Simulation summary

Hole-type charge carriers in triclinic Zn6VO4(PO4)3 (P1, #1) was studied in HSE06 + SOC (remark: The holes are so heavy that they may hop rather than move in bands, which the calculation assumes), where its thermopower S with 1e+18 carriers/cm³ at 300 K equals 714 μV K⁻¹, its thermopower S with 1e+19 carriers/cm³ at 300 K equals 516 μV K⁻¹, its thermopower S with 1e+20 carriers/cm³ at 300 K equals 319 μV K⁻¹ and its thermopower S with 1e+21 carriers/cm³ at 300 K equals 133 μV K⁻¹.